DFT results

hcp Au (space group P63/mmc) by r²SCAN → theoretical energy gap including spin-orbit interaction 0.00 eV [measured: Au (Fm-3m): band gap 0 eV (a metal, no gap)]
AlAu<sub>4</sub>Cu<sub>3</sub> (space group I4/mmm) by r²SCAN → CIELAB lightness L* 85, a* 8, CIE 1976 b* coordinate 19, C*<sub>ab</sub> 21
V<sub>2</sub>SrO<sub>6</sub> (space group C2/c) by r2SCAN shifted to the HSE06 gap → long-wavelength index of refraction 1.85, optical dielectric constant 3.41, refractive index at 589 nm 1.90, birefringence in the long-wavelength limit 0.090, optical anisotropy Δn (589 nm) 0.091, Abbe number 23
HfAsSe (space group Immm) by r²SCAN → elastic shear modulus 72.6 GPa, E-modulus 177 GPa, Poisson's ratio ν 0.22, density ρ 9.12 g/cm3, hydrostatic bulk modulus 103 GPa, A<sub>U</sub> 0.35
ReAc<sub>2</sub>O<sub>5</sub> (space group I4/m) by r²SCAN → hole eff. mass (ab plane) 13 mₑ, c-axis hole effective mass 1.8 mₑ
Al<sub>2</sub>Y<sub>4</sub>P (space group C2/m) by r²SCAN → principal component of the electric field gradient at the aluminum site -0.91 ×10²¹ V/m², η<sub>Q</sub>(Al) 0.57, magnitude of e²qQ/h at the Al site 3.22 MHz, highest NQR transition frequency for Al 0.915 MHz, principal component of the electric field gradient at the phosphorus site 1.46 ×10²¹ V/m², η<sub>Q</sub>(P) 0.28
PdNb<sub>3</sub>Ta<sub>4</sub> (space group P4/mmm) by r²SCAN → CIELAB lightness L* 81, a* 1, CIE 1976 b* coordinate 7, C*<sub>ab</sub> 7
Sc5Pt4Zn (space group P4/mmm) by r²SCAN → E<sub>form</sub> -1.14 eV atom⁻¹
Ti<sub>5</sub>AmSr<sub>4</sub>O<sub>15</sub> (space group C2/m) by r2SCAN+U → E<sub>form</sub> -3.43 eV atom⁻¹
CdDy (space group Pm-3m) by r²SCAN → bare conduction-electron plasma energy E<sub>p</sub> 4.25 eV, lowest bulk plasmon energy 12.42 eV, solar-weighted absorptance of an optically thick sample 48 %, VLT (10 nm film) 29 %, average imaginary part of the interband relative permittivity (800–2500 nm) 16
BaLaAuO3 (space group Cmcm) by r2SCAN shifted to the HSE06 gap → long-wavelength index of refraction 2.08, optical dielectric constant 4.31, refractive index at 589 nm 2.14, birefringence in the long-wavelength limit 0.084, optical anisotropy Δn (589 nm) 0.092, Abbe number 22
V6Mo5Al (space group Immm) by r²SCAN → d<sub>NN</sub>(V–Mo) 2.60 angstrom, d<sub>NN</sub>(V–Al) 2.68 angstrom
Au<sub>2</sub>Sb<sub>2</sub>Te (space group Cmc2<sub>1</sub>) by r2SCAN+rVV10 → stiffness coefficient c<sub>11</sub> 102 GPa, stiffness coefficient c<sub>12</sub> 63.2 GPa, stiffness coefficient c<sub>13</sub> 59.9 GPa, stiffness coefficient c<sub>22</sub> 95.2 GPa, stiffness coefficient c<sub>23</sub> 62.4 GPa, stiffness coefficient c<sub>33</sub> 93.3 GPa
CoMnSrP<sub>2</sub> (space group I-4m2) by r²SCAN → real part of the dielectric function at 633 nm 3.8, Im(ε) at 633 nm 11
La2Ir3Al (space group R-3m) by r²SCAN → interband ε<sub>2</sub> at 0.5 eV 49, interband ε<sub>2</sub> at 0.75 eV 36, interband ε<sub>2</sub> at 1 eV 30, interband ε<sub>2</sub> at 1.25 eV 27, interband ε<sub>2</sub> at 1.5 eV 27, interband ε<sub>2</sub> at 2 eV 22
H5BNCl (space group Cmc21) by r2SCAN+rVV10 → d<sub>NN</sub>(N–H) 1.02 angstrom, d<sub>NN</sub>(H–B) 1.20 angstrom, d<sub>NN</sub>(B–Cl) 1.92 angstrom